RPBE//rev-vdW-DF2 gives breakdown of CH2OH already adsorbed on platinum (111) into CH2* and OH* (remark: not checked against measurements) a ΔE_r (each adsorbed species calculated separately) of 0.83 eV.
r2SCAN-D4//ωB97X-D3(BJ) gives gaseous Mo(CO)2(N2)⁺ (quartet, cation of: dicarbonyl(dinitrogen)molybdenum) (remark: a ground state's spin is unsure) an electronic energy of the doublet relative to the quartet of -0.04 eV.
rev-vdW-DF2 predicts that the transition state for diffusion of C into the Al-terminated θ-CuAl2(001) surface (C coverage 1.4 atoms/nm², between the most stable subsurface sites at depths of up to 2.15 Å and 2.15–4.3 Å) has a Δz of C from the topmost clean-surface atoms (positive outward) of -2.66 Å, a shortest C–Al distance of 1.99 Å, a shortest C–Cu distance of 2.21 Å and a Bader effective charge of C of -2.55 e.
r2SCAN+rVV10 predicts that a surface Al atom (bonded to 6 O; 0.7 Å below the adsorbate-free surface's top heavy atom) beside reacted GeCl4 (split into Cl3Ge (on Al and O) and Cl (on Al)) on pristine α-Al2O3(0001) (θ = 0.73 nm⁻²) (remark: other products may be lower) has a smallest bond length d(Al–O) of 1.73 Å and a longest Al–O bond of 2.09 Å.
r2SCAN+rVV10 predicts that N2O adsorbed on β-Si3N4(0001) with 6.0 OH and 6.0 NH per nm² (coverage 0.67 per nm², intact) (remark: not checked against measurements; the surface is metastable, as it has a lower form) has an adsorption energy, defined as E(adsorbate/surface) − E(surface) − E(free adsorbate) of -0.28 eV.
HSE gives the vacancy-vacancy pair (VC–VSi) in 3C-silicon carbide (3C polytype, charge -1, spin 1/2, about Cs symmetry, nucleus: Si with 4 C at 1.83 to 1.91 Å, 1.83 Å from the atom with the most spin) (remark: the isotropic part lacks core polarization) a ²⁹Si a_iso of 29.6 MHz and an axial component b of the ²⁹Si hyperfine tensor (A∥ = a + 2b) of 0.64 MHz.
r²SCAN gives an In atom (bonded to 5 O; 3.90 Å from the defect) at an O vacancy (charge +2; the missing O was bonded to 3 In; nearest metals In at 2.5 Å, In at 2.9 Å, In at 3.2 Å, In at 3.6 Å and In at 3.8 Å) in amorphous In2O3 (a-In2O3) (remark: not checked against measurements; a learned potential made the glass; includes a lasting rearrangement of the glass; without the cell's charged background, about 0.2 eV higher per unit of positive charge; with the core hole its sign may differ) an initial-state In 1s core-level binding energy shift relative to the In average in the defect-free film of -0.20 eV and a defect-induced initial-state shift in the In 1s binding energy of the same atom of -0.19 eV.
LDA + Landauer transport gives Mn at the Σ9 (114)[1-10] symmetric tilt grain boundary in bcc Mo (substituting for Mo, 2.37 solute atoms per nm²) (remark: the same calculation in r2SCAN missed its lab check on pure metals' clean boundaries; what a magnetic solute adds depends strongly on the functional; the functionals differ on the solute's moment; may not be converged; its magnetic state is unsure) an increase in resistance-area product over the clean boundary of -0.010 fΩ m², an area-specific resistance of 0.816 fΩ m², a mean reflection coefficient for electrons of 51.1 % and an area-normalized Landauer conductance of 0.6269 ×10¹⁵ S/m².
HISS predicts that an N dangling bond (backed by two Si) with added H near the interface of SiO2 on Si3N4 (2.9 angstroms inside the Si3N4 (amorphous) from interface 2) (remark: one site in one model; a lower structure may be missing; not checked against measurements) has an energy gain on capture of a free H atom (positive if bound) without change of the charge state 0 of 4.91 eV, an energy gain on capture of a free H atom (positive if bound), Fermi level at the a-Si3N4 valence band maximum of 4.91 eV, a H binding energy with E_F at midgap of a-Si3N4 (free-atom reference, positive = bound) of 4.19 eV and a detachment energy of hydrogen as a free atom when the Fermi level lies at the conduction band edge of amorphous Si3N4 of 1.55 eV.
r2SCAN+rVV10 gives a freestanding (111)-oriented cubic fluorite CeO2 (Fm-3m) film 5 cation layers thick (with 3 adsorbed H2O per face in a 51 Å² surface unit cell) (remark: not checked against measurements; sensitive to the arrangement of H) a mean d(cation–OH) for OH bonded to 3 cations on the face with lower E_vac of 2.53 Å, an average Bader charge q(OH) at sites with 3 nearest-neighbour cations on the face of lower vacuum level of -0.69 e, an average cation–H2O bond length for H2O coordinated to 1 cation on the lower-vacuum-level face of 2.63 Å and an average net Bader charge of H2O with 1 cation neighbor at the lower-vacuum-level surface of 0.00 e.
GGA-PBEsol predicts that aluminum atoms randomly occupying hafnium lattice sites in HfAl in Cmcm (6.2 defects per 100 lattice sites, i.e. 12% of the Hf sublattice) has a typical Hf–Hf nearest-neighbor distance of 3.12 Å, a typical separation of Hf from its nearest Al neighbour of 2.83 Å and a typical Al–Al nearest-neighbor distance of 2.62 Å.
RPBE//r2SCAN+rVV10 predicts that the etch step Cl(g) → Cl (on its neighbour Si), with the surface's Ge-Si (the named bond) parted (the first reaction of Cl• near the Ge-Si dimer bond of (*Si)2(*SiCl)GeCl; Ge in place of the reacting Si atom) on dimer-reconstructed Si(100)-(2×1) surface with each dimer atom capped by one Cl (1.18 nm^2 surface supercell) (remark: not checked against measurements; without the halogen atom's spin-orbit coupling) has an energy of adsorption before the reaction step (negative if bound) of -0.13 eV.